Simulation summary

Sr$_{6}$Mg$_{2}$(CO$_{4}$)(BO$_{3}$)$_{4}$ (space group Fd$\bar{3}$) / HSE06 / calculated energy gap 4.98 eV
NaAuF$_{2}$ (space group R$\bar{3}$m) / HSE06 / calculated energy gap 2.84 eV